Calculated properties

crystal; case; method; remark; A_iso(¹¹⁵In) [MHz]; smallest-magnitude principal value of the ¹¹⁵In hyperfine tensor [MHz]; second-strongest principal hyperfine coupling to the indium-115 nucleus [MHz]; principal value of A(¹¹⁵In) with the largest magnitude [MHz]
amorphous InGaZnO4 of low density (5.53 g/cm³); "In atom (neighbours O at 2.05, 2.05, 2.09, 2.13 and 2.46 Å; nearest metal In at 3.28 Å; 4.41 Å from the defect) at interstitial H (charge 0; as H on metal; nearest metals Zn at 1.8 Å, In at 2.2 Å, In at 3.0 Å, Zn at 3.1 Å and Zn at 3.3 Å)"; r2SCAN; "a learned potential made the glass; the structure isn't a minimum in HSE06; this method's Ga and In couplings were 30 to 70% too small in two measured radicals; the isotropic part lacks core polarization; this form is never the stable one in HSE06"; -77.5; -72.6; -79.1; -80.7